| compound | space group | system | method | remark | result |
|---|---|---|---|---|---|
| PtCoO2 delafossite | - | niobium substituting for platinum, substituted fraction x = 1/7 | optB88-vdW | - | average DOS within approximately ±0.4 eV of the Fermi level 0.448 states/eV per atom |
| (001) Cs2PdH2 surface | Pnnm, no. 58 | 16.3 Å thick film | HSE06 | - | slab thickness between the outermost nuclei 13.84 angstrom; closest atom–atom distance 1.683 angstrom |
| Mg2Cr2Fe4B7C | Fmmm, no. 69 | closely spaced impurity pair | r2SCAN | doubtful: the cells may be in different spin or electronic states, so their differences needn't come from the stated change | average DOS within approximately ±0.4 eV of the Fermi level 0.465 states/eV per atom; spin polarization around the Fermi energy 2.49 %; total magnetization of the cell 16.2 μ_B |
| Ti4MnSe8 | I-4m2, no. 119 | neutral titanium-site vacancy, supercell of 26 atoms | HISS | - | total magnetization of the cell 10 μ_B; largest single-site spin moment (m_max) 4.389 μ_B |
| (0001) NpPd3 surface | P6_3/mmc, no. 194 | 16.5 Å thick film | PBEsol | - | surface formation energy 1.51 J/m^2 |
| Ca5P8 | C2/m | K substituting for Ca (site 1 of 3), 1 in 10 | LDA | doubtful: it includes the strain energy of another functional's geometry | substitution energy E_sub 2.76 eV |
| ordered In0.25Al0.125Ga0.625As0.75Sb0.25 | P3m1, no. 156 | distant pair | PBEsol | - | theoretical energy separation between the highest filled and lowest empty states 0.000 eV |
| MgZn2S3 | P31m, no. 157 | neutral sulfur-site vacancy (next to 2 Mg and 2 Zn), supercell of 36 atoms | TASK | - | theoretical widest gap in the density of states around EF 3.436 eV; theoretical energy separation between the highest filled and lowest empty states 3.436 eV |
| (001) CaCo4In6 surface | I-42m, no. 121 | 14.3 Å thick film | r2SCAN | - | surface formation energy 1.26 J/m^2 |
| ScGa3Al2N6 | P-4m2, no. 115 | neutral nitrogen-site vacancy (site 2 of 3), 48-atom supercell, elemental reference states | r2SCAN+rVV10 | - | formation energy E_f 5.11 eV |
| (001) WNiSi surface | Pnma, no. 62 | 10.4 Å thick film | HISS | - | theoretical bandgap 0.00 eV |
| Ca3SbBr3 | Pm-3m, no. 221 | neutral antimony antisite on the bromine site, supercell of 28 atoms | HSE06 | doubtful | theoretical widest gap in the density of states around EF 0.871 eV |
| MgNb2Rh3 | P4/mmm, no. 123 | - | r2SCAN | - | formation enthalpy -0.49 eV atom⁻¹ |
| Hf4SSe4Te3 | P1 | Ta substituting for Hf (next to 2 Se and 4 Te), 1 in 8 | r2SCAN+rVV10+SOC | - | average DOS within approximately ±0.4 eV of the Fermi level 0.271 states/eV per atom |
| ZrSn3S4Se4 | C2/m | - | PBEsol | - | bulk modulus B0 36 GPa |
| (110) BaCd surface | Pm-3m, no. 221 | 8.8 Å thick film | PBEsol | - | surface formation energy 0.51 J/m^2 |